Crystal; Space group; System; Functional; Remark; Result
Cu2Li2S4Ti; I-42m; (001) facet, 5.6 Å film; HISS; doubtful: it includes the strain energy of another functional's geometry; surface energy σ 0.40 J/m2
AgBaBi; P-6m2; (11-20) facet, 12.2 Å film; PBEsol; -; surface energy σ 0.67 J/m2
CuGe2IrLa; I-4m2; (100) facet, 6.3 Å film; PBEsol; -; surface energy σ 1.32 J/m2
CCoCr2Ir; C2/m; -; SevenNet-l3i5 (machine-learned potential); -; ΔEf -0.10 eV atom⁻¹
Ba2HgSb2; Cmc21; (100) facet, 7.3 Å film; HSE06; -; IP 3.97 eV
chalcopyrite ZnSiAs2; I-42d; Ge substituting for Zn, 1 in 10; HSE06; -; "a-axis lattice constant 5.674 Å; lattice parameter c 10.92 Å; mean dopant-site bond length (CN = 4) 2.639 Å; lattice volume change on a per-atom basis 1.417 %"
Bi2SbTe; R-3m; (11-20) surface, 9.2 Å film; HSE06; -; calculated E_gap 0.00 eV
Cr3Nb2Si; P63/mmc; arsenic-for-silicon substitution (As_Si), 1 in 6; r²SCAN; -; mean density of states in a window of roughly ±0.4 eV centred on EF 0.521 states/eV per atom
Bi2In3Sr2; C2/m; (100) facet, 11.2 Å film; r²SCAN; -; workfunction 3.66 eV
Zr2Ni3CuGa2; P3m1; -; PBEsol; -; mean density of states in a window of roughly ±0.4 eV centred on EF 0.593 states/eV per atom
InPt5; Cmmm; (010) facet, 6.0 Å film; r2SCAN+D3(BJ)+SOC; doubtful; mean density of states in a window of roughly ±0.2 eV centred on EF 0.983 states/eV per atom
CrIr3; Pm-3m; niobium-for-chromium substitution (Nb_Cr), 1 in 8; PBEsol; -; substitutional energy -1.16 eV
Ge2Te2TiZr; P4mm; neutral germanium-site vacancy (V_Ge), 24-atom cell; optB88-vdW; -; calculated energy separation between the highest filled and lowest empty states 0.000 eV
Mo4Nb3W2; P-3m1; (10-10) facet, 3.9 Å film; HSE06; doubtful; mean density of states in a window of roughly ±0.2 eV centred on EF 0.610 states/eV per atom
PoHgSe2; C2/m; -; HSE06+D3; -; calculated E_gap 0.92 eV
rutile iridium oxide; -; phosphorus-for-iridium substitution (P_Ir), 1 in 8; HISS+SOC; -; mean density of states in a window of roughly ±0.4 eV centred on EF 0.121 states/eV per atom
AgAuBiInSn; P3m1; -; HSE06; -; mean density of states in a window of roughly ±0.4 eV centred on EF 0.324 states/eV per atom
Al3Ga3Y2; R-3m; neutral yttrium-on-gallium antisite defect (Y_Ga), 32-atom cell, from the pure elements; r²SCAN; -; formation enthalpy -0.02 eV
orthorhombic NiGe; Pnma; (100) surface, 10.6 Å film; PBEsol; -; workfunction 4.72 eV
IrSr2Zn; R3m; neutral iridium-on-zinc antisite defect (Ir_Zn), 28-atom cell, from the pure elements; MACE-MPA-0 (machine-learned potential); -; formation enthalpy 0.29 eV
AgScSe2; P212121; (100) facet, 9.9 Å film; optPBE-vdW; -; IP 5.49 eV
C2SbSnZr4; P-6m2; (11-20) facet, 6.7 Å film; LDA; doubtful: it includes the strain energy of another functional's geometry; surface energy σ 2.07 J/m2
Y6In5Ga; C2/m; -; r²SCAN; -; "a-axis lattice constant 5.275 Å; length of lattice vector b 15.82 Å; lattice parameter c 7.436 Å"
Al2CuPd6; Fmmm; (100) facet, 6.0 Å film; BLYP; doubtful: it includes the strain energy of another functional's geometry; surface energy σ 1.04 J/m2
α-vanadium pentoxide; -; antimony-for-vanadium substitution (Sb_V), 1 in 8; HSE06; doubtful: it includes the strain energy of another functional's geometry; substitutional energy 5.00 eV
CrBr2 (chromium(II) bromide); P42/mnm; (001) facet, 9.4 Å film; r²SCAN; -; CBM depth below vacuum 4.92 eV
FeIr2Ni8; C2/m; (110) surface, 10.3 Å film; HSE06; -; calculated E_gap 0.00 eV
Cu2Rh2Zn3; R-3m; (0001) facet, 6.0 Å film; PBEsol; -; mean density of states in a window of roughly ±0.2 eV centred on EF 0.733 states/eV per atom
P3Tc; Pnma; (010) facet, 4.6 Å film; r²SCAN; -; surface energy σ 1.59 J/m2
MnO3Zn2; Cc; selenium-for-oxygen substitution (Se_O) (site 1 of 3), 1 in 18; r²SCAN; -; "net spin magnetic moment per cell 0.000 μ_B; maximum local spin moment 4.159 μ_B"
BSe; R3m; sheet, 4 layers; r2SCAN+D3(BJ); -; electron band mass 0.31 m0
C2NZr6; P42/mnm; (101) facet, 9.5 Å film; r²SCAN; -; "average nearest-neighbor distance ⟨dNN⟩ 2.208 Å; height difference between the highest and lowest nuclei in the film 7.979 Å; smallest interatomic separation 2.125 Å"